{"formula": "NbCr2RuC2", "sg": "P4mm", "xc": "DFT (LDA)", "magnetization M [Bohr magnetons per atom]": 0.1}